crystal & system & theory & remark & result \\
\hline
bare platinum(111) & tricarbonyl(trimethylenemethane)ruthenium adsorbed on a full inhibitor layer of ethanol (bound by EtOH → C2H5O* + ½ H2; 4.2 per nm²), 1.67 nm² slab cell, gas phase at 10 Pa & transition-state theory on rev-vdW-DF2//r2SCAN+rVV10 & not checked against measurements; the reference layer relaxed to a lower form; with estimated vibrations & lg θeq for molecular adsorption at 250 °C, with no reactions considered -10.8 \\
a shorted capacitor of polar (Pca21) ZrO2 (111) between N-ended WN(0001) electrodes & 6 cation planes thick, NiAs-type WN strained to fit the film, abrupt single-domain model, polarization counted from cubic fluorite & r2SCAN+rVV10 & not checked against measurements & electrode ε2 (lower principal value, matched to film, tensile +) -4.1 %; max. principal electrode strain for lattice matching to the film (tensile > 0) -1.6 % \\
I + Re system (two neutral atoms in free space) & zero of energy at infinitely separated atoms, lowest electronic state obtained & scalar-relativistic CCSD(T) & not checked against measurements; lacks spin-orbit coupling, which matters here & interaction energy at a separation of 1.2 Å 138.5 eV; interaction energy at a separation of 1.3 Å 92.62 eV; interaction energy at a separation of 1.4 Å 61.20 eV; interaction energy at a separation of 1.5 Å 40.28 eV; interaction energy at a separation of 1.6 Å 26.42 eV; interaction energy at a separation of 1.8 Å 9.917 eV \\
gas-phase silylation Mo(CH2CHCH2)Cp(CO)2 + Si2H6 → Mo(SiH3)Cp(CO)2 + SiH3CH2CHCH2 & - & transition-state theory with Eckart tunneling on PBE0-D3(BJ)//ωB97X-D3(BJ) & not checked against measurements & log10 k at 100 °C (high-pressure limit, k in cm³ molecule⁻¹ s⁻¹) -40.9; log10 k at 200 °C (high-pressure limit, k in cm³ molecule⁻¹ s⁻¹) -35.5; log10 k at 300 °C (high-pressure limit, k in cm³ molecule⁻¹ s⁻¹) -32.0; log10 k at 400 °C (high-pressure limit, k in cm³ molecule⁻¹ s⁻¹) -29.5 \\
amorphous In-Ga mixed oxide with a molar In-to-Ga ratio of 1:1 & In atom (neighbours O at 2.04, 2.07 and 2.20 Å; nearest metal Ga at 3.03 Å; 1.58 Å from the defect) with the most spin in its sphere at an O vacancy holding one H (charge 0; as H on metal; the missing O was bonded to 1 In and 2 Ga; nearest metals In at 1.6 Å, Ga at 2.0 Å, Ga at 2.7 Å, Ga at 3.5 Å and In at 3.7 Å) & HSE06 on r2SCAN geometries & not checked against measurements; a learned potential made the glass; this method's Ga and In couplings were 30 to 70% too small in two measured radicals; the isotropic part lacks core polarization; this form is never the stable one in HSE06 & isotropic hyperfine interaction with the indium-115 nucleus 5046 MHz; smallest-magnitude principal value of the ¹¹⁵In hyperfine tensor 4928 MHz; principal ¹¹⁵In hyperfine coupling constant of intermediate magnitude 4929 MHz; largest-magnitude principal value of the ¹¹⁵In hyperfine tensor 5281 MHz \\
gaseous SiF2(OH)2 & name: difluorodihydroxysilane & PBE0-D3(BJ)//ωB97X-D3(BJ) & not checked against measurements & vertical ionisation energy (VIE) 12.69 eV; adiabatic IE 11.74 eV \\
Mo + Tl system (two neutral atoms in free space) & energetically lowest electronic state obtained & scalar-relativistic r2SCAN & - & energy of the next electron configuration found above the lowest at 1.8 Å separation 0.40 eV; energy of the next electron configuration found above the lowest at 2 Å separation 0.28 eV; energy of the next electron configuration found above the lowest at 2.2 Å separation 0.69 eV; energy of the next electron configuration found above the lowest at 2.4 Å separation 0.25 eV; energy of the next electron configuration found above the lowest at 2.6 Å separation 0.06 eV \\
amorphous InGaZnO4 of low density (4.75 g/cm³) & Zn atom (bonded to 4 O at 1.85 to 2.05 Å), defect-free, quenched sample 8 & LAK on r2SCAN geometries & such values missed their lab check; a learned potential made the glass & ⁶⁷Zn quadrupole coupling C_Q (eQV_zz/h) 31.7 MHz \\